{"compound": "lithium orthothiophosphate (Li3PS4)", "space_group": "I-42m, #121", "method": "PET-OMat-S+D3(BJ) (machine-learned potential)", "formation energy per atom [eV atom⁻¹]": -1.05}